We ran DFT-PBE on TaO5As (P4/n) and found that its magnetic moment is 0.00 Bohr magnetons per atom.
When NaLi2GdBi2 (P-3m1) is calculated with DFT-r2SCAN, the D_calc is 6.91 g cm⁻³, the ΔE vs. competing phases is -5 meV atom⁻¹ and the atomisation energy per atom is 2.91 eV per atom.
When Ti2HfS6 (P-31m) is calculated with r²SCAN+D4, the cell volume per atom is 20.6 Å³/atom.
We ran DFT-HSE06 on K3AgO (Pm-3m) and found that its computed VBM–CBM gap is 1.42 eV.